Ag at the Σ7(321)[-111] symmetric tilt GB in fcc Rh, solute in place of Rh, solute density per area 3.7 nm⁻²
functional: r²SCAN
remark: the solute changed the boundary's structure
shortest Ag–Rh interatomic distance: 2.73 Å
silver solute charge by Bader partitioning: 0.11 e
GB expansion along the plane normal, referenced to the clean GB: 0.19 Å